1. Pt<sub>7</sub>Re [#225]: DFT (r2SCAN) net moment 0.29 μB per atom
2. O<sub>4</sub>PRh [#62]: DFT (r2SCAN) energy of formation -1.68 eV per atom
3. Al<sub>6</sub>Cd<sub>4</sub>O<sub>13</sub> [#148]: DFT (r2SCAN) energy of formation -2.52 eV per atom
4. Mn2Rh3Sb [P-3m1], (10-13) surface: DFT (r2SCAN) work function 4.32 eV